Computed values

## an O vacancy with added H near the interface of amorphous SiO2 on amorphous InGaZnO4 (model 2), 3.2 Å into the amorphous InGaZnO4 from interface 1
HSE06 hybrid DFT results
remark: one site in one model; the passivant doesn't stay bonded at the defect; this method missed its lab check
isotropic part of the 69Ga hyperfine tensor at the atom with the largest spin, charge state +2: 1578.8 MHz

## H-covered AlN(0001), reaction CH3(g) + H* → CH4(g) (abstraction by a radical) at a surface Al atom, H on three top atoms in four, 1.00 nm² cell
ωB97M-V//r²SCAN+rVV10 results
remark: not checked against measurements
adsorption energy before reaction, E(adsorbed) − E(separated): -1.06 eV
energy of the separated products relative to the separated reactants: -0.85 eV
reaction energy from separated reactants to adsorbed products, before desorption: -1.45 eV
desorption energy of the gaseous product: 0.60 eV

## MgO(111) hydroxylated to 13.1 bridging OH per nm², reaction O-H* + Hf(NMe2)4 → O-Hf(NMe2)3* + HNMe2 (first ligand exchange), periodic surface cell, 0.91 nm²
r²SCAN+rVV10 results
ZPE(adsorbed state before reaction) − ZPE(separated reactants): -0.01 eV
ZPE correction to the reaction energy, separated reactants → separated products: 0.05 eV

## isolated system of one neutral nitrogen atom and one neutral manganese atom, lowest-energy state found, separate α and β spatial orbitals
scalar-relativistic Hartree-Fock results
remark: unlike r2SCAN's
Nα − Nβ at R = 1.2 Å: 4
Nα − Nβ at R = 1.3 Å: 4

## α-quartz SiO2(0001) with 9.7 geminal silanols per nm², ordered monolayer of the aminosilane C16H21NSi (O-H* + R-SiMe2(NMe2) → O-SiMe2R* + HNMe2, R = biphenyl-4-yl), 1.95 molecules per nm², 2 per cell
r²SCAN+rVV10 on rev-vdW-DF2 geometries results
remark: this kind of calculation missed its lab check; such changes were mostly too negative
work function shift ΔΦ on coating (vacuum-level step, excluding band bending): -0.79 eV

## pristine RuAl (110) facet, surface Al atom (bonded to 6 Ru and 4 Al, and to Al of the adsorbate; 0.1 Å below the adsorbate-free surface's top heavy atom) beside intact adsorbed AlEt3, adsorption density 1.00 nm⁻²
r²SCAN+rVV10 results
shortest Al-Ru bond distance: 2.49 Å
d_max(Al–Ru): 2.62 Å
min. Al-Al bond distance: 2.83 Å
maximum bond distance r_max(Al–Al): 3.00 Å
bond length from surface Al to adsorbate Al: 2.69 Å

## cod adsorbed on Ir(111), cod: 1,5-cyclooctadiene
rev-vdW-DF2 results
remark: this method missed its lab check
adsorption energy, with more negative values meaning stronger binding: -2.07 eV
formation energy relative to CH4(g) and H2(g): 6.11 eV

## bare Cu(111), N atom (bonded to 2 F, and to 2 Cu of the surface) of intact adsorbed NF2, coverage 1.14 per nm²
RPBE ΔSCF on r²SCAN+rVV10 geometries results
remark: not checked against measurements
XPS chemical shift of N 1s vs. N bonded to 3 H in NH3(g) (adsorbate-free surface work function added): -0.30 eV

## adsorbed CH3 on the Si-terminated (011) surface of MnP-type RhSi (axis convention b < a < c)
RPBE//rev-vdW-DF2 results
remark: the same calculation in rev-vdW-DF2 missed its lab check
adsorption energy, with more negative values meaning stronger binding: -2.25 eV
formation energy relative to CH4(g) and H2(g): 0.12 eV

## electron-attachment-induced cleavage of vapor-phase IrOBr4 into neutral IrOBr3 and the atomic bromine anion
r²SCAN-D4//ωB97X-D3(BJ) results
remark: not checked against measurements
0 K thermochemical threshold energy: -2.07 eV

## bare NiSi(010), in the setting Pnma, whose b is the shortest axis, surface Si atom (bonded to 4 Ni and Si, and to Si of the adsorbate; 0.1 Å above the adsorbate-free surface's top heavy atom) beside intact adsorbed SiH3, coverage 0.89 per nm²
r²SCAN ΔSCF on r²SCAN+rVV10 geometries results
remark: its lab check passed, but had no case like this; the thin slab distorts; the surface is metastable, as it has a lower form; at best metastable, as a reacted form is lower
Si 2p3/2 core-level binding energy relative to EF (calibrated against one experimental peak): 99.24 eV
Si 2p3/2 core-level shift with respect to the substrate line: -0.33 eV
Si 2p3/2 BE shift from the substrate line (initial-state part only): -0.26 eV
final-state (screening) contribution to the Si 2p3/2 binding energy shift from the substrate line: -0.07 eV

## dimer-reconstructed Si(100)-(2×1) surface with each dimer atom capped by one H, etch step (*Ge)2(*GeH)SiF + HF(g) → (*Ge)2SiF2 + *GeH2 (HF breaking the Si-Ge dimer bond; Ge in place of three of the site's Si neighbours), 1.18 nm^2 surface supercell
transition-state theory on HSE06-D3(BJ)//r²SCAN+rVV10 results
remark: r2SCAN+rVV10 missed its lab check on barriers
log10 of the rate per vacant site in s⁻¹ for barrier crossing from the gas phase, 1 Torr and 25 °C: -16.1
log10 of the rate per vacant site in s⁻¹ for barrier crossing from the gas phase, 1 Torr and 250 °C: -7.8
log10 of the rate per vacant site in s⁻¹ for barrier crossing from the gas phase, 1 Torr and 600 °C: -3.3
log10 of the kinetic constant in s⁻¹ for the adsorbed molecule passing over the barrier at 25 °C: -10.5
log10 of the kinetic constant in s⁻¹ for the adsorbed molecule passing over the barrier at 250 °C: -0.7

## gas-phase reaction Ta((CH3)3CN)(N(CH3)2)3 → Ta((CH3)3CN)(CH3NCH2)(N(CH3)2) + HN(CH3)2
RPBE//PBE0-D3(BJ) results
remark: the same calculation in ωB97M-V missed its lab check on main-group barriers; the saddle lies below the separated products
ΔH‡(298 K), single step: 145.9 kJ/mol

## hydroxylated α-Al2O3(0001), with 15.3 bridging OH per nm², loss peak (mostly the O-H stretch of OH bonded to two Al; the lower in wavenumber of 2 such) in the infrared difference spectrum (after less before, reacting groups only, field normal to the surface, 20 cm-1 line width) of the step O-H* + MoCl5 → O-MoCl4* + HCl, 1.4 nm² cell
r²SCAN+rVV10 results
remark: such values missed their lab check in r2SCAN+rVV10; the product may have lower forms
harmonic vibrational frequency: 3805 1/cm

## Al1 Ge3 Y2 (Pnma, no. 62), relaxed using the r2SCAN functional, b the shortest axis and c the longest
r²SCAN+SOC + Boltzmann transport with a constant mean free path results
remark: not checked against measurements
orbital MR (B ⊥ I, Bλ = 100 T nm, three-axis average): 4.1 %
orbital MR (B ⊥ I, Bλ = 1000 T nm, three-axis average): 91 %
orbital Δρ/ρ (B ∥ I, three-axis average, Bℓ = 100 T nm): 1.0 %
orbital Δρ/ρ (B ∥ I, three-axis average, Bℓ = 1000 T nm): 15 %

## cubic BAs (F-43m), interstitial N, charge +1, no free-carrier scattering, 1e20 defects/cm³
r²SCAN + T-matrix and Boltzmann transport results
remark: this method missed its lab check on dopants that give free carriers; rough, as an atom is too loosely held to be harmonic
κL reduction at 300 K: 90 %
Δ(1/κ) at 300 K: 6.5 m K/kW

## gas-phase reaction Te(OEt)2 + H2O → Te(OH)(OEt) + EtOH
CCSD(T)//PBE0-D3(BJ) results
remark: not checked against measurements; the barrier from the reactants' complex may be much higher
HTS − ΣH(separated reactants) at 298 K, one step: 60.3 kJ/mol

## wurtzite ZnO with 41.7% Ca on the cation sublattice, zero stress, one Zn28Ca20O48 special quasirandom structure (SQS)
DFT (PBEsol) results
remark: not checked against measurements
a: 3.480 Å
lattice constant c: 5.191 Å

## HfO2-on-SiO2 double layer on Si(110), Si dangling bond (backed by three Si, a centre of the Pb family) near the interface, 0.9 Å into the Si from interface 1, the upper (110) face of Si against SiO2, total charge 0, reaction: Si• + H2 → Si-H + H
RPBE results
remark: one path at one site in one model; the released atom ends up bonded, not free; the same calculation in HSE06 missed its lab check
ETS − EIS: 1.45 eV
backward barrier: 1.10 eV
energy change of the reaction (products minus reactants): 0.35 eV

## gas-phase reaction MoO2Br2 + C6H5OH → MoO(OC6H5)(OH)Br2, second reactant: a molecular model of a phenolic hydroxyl; surface modeled: an oxidised carbon mask, or a resist
ωB97X-D3(BJ) results
entropy of activation at 298 K and 1 bar (singlet pathway, from separated reactants): -177.5 J/(mol K)
ZPE(TS) − ΣZPE(isolated reactants) for the singlet path: -8.8 kJ/mol

## gas-phase MoOCl3 + SiH2 → MoO(SiH2Cl)Cl2 insertion intermediate, doublet, with both the old and the new bonds
ωB97M-V//ωB97X-D3(BJ) results
remark: not checked against measurements
H − H(separated reactants) at 298 K: -219.2 kJ/mol

## bare W(110) surface versus an amorphous Si3N4 surface with 4.3 NH2 per nm² and 4.3 NH per nm², initial uptake of Mo(C6H6)2 after the inhibitor acetic acid (100 Pa; a layer with a one-molecule gap in each cell wherever it stays), precursor partial pressure 10 Pa
transition-state theory on rev-vdW-DF2//r²SCAN+rVV10 (no better than guessing on published processes) results
remark: this method missed its lab check on sticking probabilities; first steps on ideal surfaces, not a film's selectivity; one patch of a glass that a learned potential made; the slab has a lower form; this approach missed its lab check on selectivity; uptake on Si3N4 is rough; uptake on W(110) is rough
log10 of the W(110)/Si3N4 uptake rate ratio at 150 °C: -32.3
log10 of the W(110)/Si3N4 uptake rate ratio at 250 °C: -26.2
log10 of the W(110)/Si3N4 uptake rate ratio at 350 °C: -22.0

## free-standing ZrO2 slab (parent phase: monoclinic P21/c, orientation: (001), cation layers: 6), adsorbate density 1 HF/27 Å² on each face
r²SCAN+rVV10 results
remark: not checked against measurements
average bond length in cation layer 1 from the surface (averaged over both surfaces): 2.116 Å
average bond length in cation layer 2 from the surface (averaged over both surfaces): 2.141 Å
average bond length in cation layer 3 from the surface (averaged over both surfaces): 2.143 Å

## gas-phase reaction Ga(thd) → Ga + thd, thd: 2,2,6,6-tetramethyl-3,5-heptanedionato
a collision-limit estimate on CCSD(T)//PBE0-D3(BJ) results
remark: not checked against measurements
log10 of the upper-bound first-order rate constant (s⁻¹) in the high-pressure limit at 200 °C: -29.0
log10 of the upper-bound first-order rate constant (s⁻¹) in the high-pressure limit at 300 °C: -20.8
log10 of the upper-bound first-order rate constant (s⁻¹) in the high-pressure limit at 400 °C: -15.0